Within r²SCAN+rVV10, the reaction O-HfCl3* + H → O-HfCl2* + HCl (ligand's removal by a hydrogen atom; following O-H* + HfCl4 → O-HfCl3* + HCl; the grafted Hf is bonded to one O and one OH of the surface) on α-cristobalite SiO2(101) with 4.9 single silanols per nm² (1.63 nm² cell) (remark: not checked against measurements) is found to have a binding energy before reaction (negative if bound) of -0.01 eV, an energy of reaction between isolated reactants and isolated products of 0.84 eV, a reaction energy ΔE, separated reactants → separated products, at the most favorable site found of 0.78 eV, an energy of the adsorbed products relative to the separated reactants, before desorption of 0.29 eV and a desorption energy of the gas-phase product of 0.55 eV.

The etch step (*O)(*Si)(*SiH)SiF + HF(g) → (*O)(*SiH)SiF2 + *SiH (HF breaking the Si-Si back bond; O inserted in one of its back bonds) on H-terminated Si(100)-(2×1), one H per dimer atom (1.18 nm² cell) was studied in r²SCAN+rVV10 (remark: not checked against measurements), where its initial-state adsorption energy E_ads (negative values indicate binding) equals -0.40 eV and its energy of the product relative to the separated reactants equals -1.55 eV.

Within HSE06-D3(BJ)//r²SCAN+rVV10, the reaction Si2H6(g) + Cl* → SiH3* + SiH3Cl(g) (exchange with a surface group; the two bonds swap partners) at a surface Ge atom next to Si on chlorine-passivated silicon (001) surface with 2×1 periodicity (2.36 nm² cell) (remark: not checked against measurements) is found to have a binding energy before reaction (negative if bound) of -0.31 eV, an energy of reaction between isolated reactants and isolated products of -0.73 eV and an energy of the adsorbed products relative to the separated reactants, before desorption of -0.67 eV.